DFT results

optB88-vdW//rev-vdW-DF2 run on the reaction Al(CH3)2Cl* → Al(CH3)2* + Cl* on Al/Sc-terminated Al3Sc(111) precovered with 2.5 Me-amd per nm², 2.03 nm² cell, Me-amd: N,N'-dimethylacetamidinate (remark: the same calculation in rev-vdW-DF2 missed its lab check on clean surfaces' barriers) finished: forward barrier Ea,fwd, referenced to the adsorbed reactant = 0.34 eV, saddle-point energy with respect to the gaseous reactant = -1.02 eV
HSE06 on r²SCAN+rVV10 geometries run on polar orthorhombic (Pca21) Hf0.5Zr0.5O2 with Sr on 3.12% of the cation sites and compensating vacancies on 1.56% of the O sites, film orientation (001), biaxial strain -2%, one Zr16Hf15SrO63 SQS, switching path: uniform, via tetragonal finished: calculated bandgap energy (at the transition state) = 5.42 eV
ωB97M-V//ωB97X-D3(BJ) run on gas-phase protolysis MoH2Cp2 + (CH3)3CNH2 → MoH((CH3)3CNH)Cp2 + H2 finished: Eckart tunnelling factor κ at 100 °C for the highest TS = 1.2, Eckart tunnelling factor κ at 200 °C for the highest TS = 1.1, Eckart tunnelling factor κ at 300 °C for the highest TS = 1.1, Eckart tunnelling factor κ at 400 °C for the highest TS = 1.1
r²SCAN on HSE06 geometries run on monoclinic zirconium(IV) oxide, substitutional Pb on the Zr site, charge +1, spin 1/2, about C1 symmetry, nucleus: O with 3 Zr at 2.06 to 2.14 Å, 4.94 Å from the atom with the most spin (remark: in a test radical the isotropic part was over 25% off the all-electron value) finished: a_iso(¹⁷O) = -5.50 MHz, ¹⁷O anisotropic hfi parameter (A∥ − a)/2 = -5.64 MHz
RPBE//rev-vdW-DF2 run on reaction Hf(MeCp)(NH)* → Hf(MeCp)* + NH* on Hf/N-terminated HfN(100) (remark: this method puts whole depositions too far uphill) finished: reaction energy with each species adsorbed separately = 1.47 eV
r2SCAN run on amorphous Ga-Zn mixed oxide with a molar Ga-to-Zn ratio of 2:1, Zn atom (bonded to 4 O at 1.90 to 2.02 Å), defect-free, melt-quenched sample 4 (remark: such values missed their lab check; a learned potential made the glass) finished: ⁶⁷Zn quadrupole coupling C_Q (eQV_zz/h) = 11.9 MHz, η (EFG) = 0.63
LAK on r²SCAN geometries run on amorphous In-Zn mixed oxide with a molar In-to-Zn ratio of 5:1, In atom (bonded to 5 O; 3.76 Å from the defect) at an O vacancy (charge 0; the missing O was bonded to 4 In; nearest metals In at 1.9 Å, In at 2.3 Å, In at 2.5 Å, In at 2.7 Å and Zn at 3.1 Å) (remark: such values missed their lab check, which had only other elements; a learned potential made the glass; it may ionize in a larger cell) finished: quadrupole coupling constant C_Q of ¹¹⁵In = -115 MHz
r²SCAN+rVV10 run on amorphous Al2O3 with 7.2 OH groups/nm², N atom (bonded to 2 C and Zr; accepting an H bond from O) of intact adsorbed ZrCp(NMe2)3, adsorbed at a surface density of 0.45 × 10¹⁴ per cm² (remark: one small patch, and a learned potential made the glass; the surface is metastable, as it has a lower form; at best metastable, as a reacted form is lower; a bond of the surface opens) finished: shortest N–C bond length = 1.45 angstrom, longest N–C bond length = 1.46 angstrom, d(N–Zr) = 2.08 angstrom, H···acceptor distance of the hydrogen bond accepted from O = 1.90 angstrom, height relative to the topmost heavy atom of the surface before adsorption = 1.4 angstrom